Formula & Symmetry & Functional & Wavenumber ν̃ of the most intense IR line [cm⁻¹] & Highest infrared intensity among the vibrational modes [km/mol] & IR intensity summed over all modes [km/mol] & Highest infrared-active longitudinal optical mode frequency [cm⁻¹] \\
\hline
CuAuGa$_2$O$_4$ & P-6m2 & r2SCAN & 382 & 2109 & 4516 & 757 \\
YAl$_7$N$_8$ & Cm & r2SCAN & 644 & 2717 & 17637 & 878 \\